Simulation summary

[r2SCAN] Ag3CmF7 (space group Cm): volume = 15.8 Å³ per atom
[r2SCAN] rhombohedral SrPd₄CuIn₂ (space group R-3m, rhombohedral): bulk modulus = 77 GPa
[r2SCAN] trigonal La₆ScGe₂S₁₄ (space group P3, trigonal): states at the Fermi level per eV per atom of its element (La 5d) = 0.22, states at the Fermi level per eV per atom of its element (La 4f) = 0.087, states at the Fermi level per eV per atom of its element (Sc 3d) = 0.65, states at the Fermi level per eV per atom of its element (Ge 4s) = 0.31, states at the Fermi level per eV per atom of its element (Ge 4p) = 0.011, states at the Fermi level per eV per atom of its element (S 3p) = 0.065
[r2SCAN+rVV10] monoclinic indium sulfide bromide (InSBr) (space group P2₁/c, monoclinic): mean electron effective mass = 0.43 electron masses
[r2SCAN+rVV10] C15H11AsOS2 (space group Cc): field gradient Vzz (As) = -25.5 ×10²¹ V/m², field gradient's asymmetry (As) = 0.24, quadrupole coupling size (As) = 191 MHz, highest NQR line (As) = 96.6 MHz, field gradient Vzz (O) = 17.2 ×10²¹ V/m², field gradient's asymmetry (O) = 0.70
[r2SCAN] orthorhombic Sr₅Au₆ (space group Cmmm, orthorhombic): interband ε2 (3 eV) = 6.4, interband ε2 (5 eV) = 4.5
[r2SCAN+U] monoclinic CuPtCrO₆ (space group C2/c, monoclinic): states at the Fermi level = 0.44 per eV per atom
[r2SCAN] tetragonal Cu₂MgTiS₄ (space group I-42m, tetragonal): mean Bader basin volume (Cu) = 13.8 Å³, mean Bader basin volume (Mg) = 6.3 Å³, mean Bader basin volume (Ti) = 10.5 Å³, mean Bader basin volume (S) = 28.0 Å³
[r2SCAN+rVV10] triclinic C₂₂H₁₆Cd₂N₆O₈ (space group P-1, triclinic): formation energy = -0.32 eV per atom
[r2SCAN+rVV10] orthorhombic Cs₂NiAs₂ (space group Cmcm, orthorhombic): volume = 31.2 Å³ per atom
[r2SCAN] orthorhombic TaAsO₄ (space group Pnna, orthorhombic): quadrupole coupling size (As) = 203 MHz, highest NQR line (As) = 111 MHz
[r2SCAN] trigonal Pd₄PtAu₇ (space group P-3m1, trigonal): formation energy = -0.05 eV per atom
[r2SCAN] monoclinic MgAg₂Au₂ (space group C2/m, monoclinic): unscreened plasma energy of free electrons = 8.12 eV, least unscreened plasma energy over polarisations = 7.74 eV, plasmonic quality −ε1/ε2 at 633 nm = 2.9, sunlight absorbed by an opaque piece = 19 %, daylight through a 10 nm film = 46 %, width of hyperbolic range = 0.00 eV
[r2SCAN] orthorhombic YMgIr (space group Pnma, orthorhombic): mean Bader charge (Y) = 1.64 e, mean Bader charge (Mg) = 1.48 e, mean Bader charge (Ir) = -3.12 e
[r2SCAN] trigonal Ce₂AgO₂S₂ (space group P-3m1, trigonal): electrons per atom (filled shells, O 2p) = 4.7, band centre from the Fermi level (filled shells, O 2p) = -4.20 eV, electrons per atom (filled shells, S 3p) = 4.7, band centre from the Fermi level (filled shells, S 3p) = -2.61 eV
[HSE06] In2Ga3As3S3 (space group Pmm2): theoretical band gap = 1.72 eV